According to r2SCAN molecular dynamics, the recoil ejection of W from the surface of clean W(110) surface after addition of 7.1 Cl/nm² (W pushed directly away from the surface along its normal, 10 W-W and 2 W-Cl bonds holding it, 1.93 Å beneath the uppermost atom, 0.85 nm² cell at 0 K) (remark: not checked against measurements; the free atom's calculated spin isn't the real one's) has an est. post-escape outward K.E. of WCl (recoil energy 13.18 eV) of 0.25 eV.